Simulation summary

1. the aqueous cleavage of the Ga-P bond of Ga(OH)2(H2O)-PH2 (a cluster model of GaP) by acid hydrolysis with H3O⁺, 1 further explicit water, etchant at 1 mol/L, hydrolysis: PBE0-D3(BJ)/SMD//B3LYP-D4 (remark: this method missed its lab check; the metal has fewer neighbors than in many solids, so may react far more easily than its film; the metal may hold too few waters; with so few waters the separated reactants lie too high, so the etchant seems too reactive; ωB97M-V's barriers on metals are below measured ones) Gibbs energy barrier at 25 °C (largest rise from the reactants or any minimum reached first) 53.4 kJ/mol, log10 of the Eyring rate per bond in s⁻¹ (25 °C, 1 mol/L of etchant) 3.4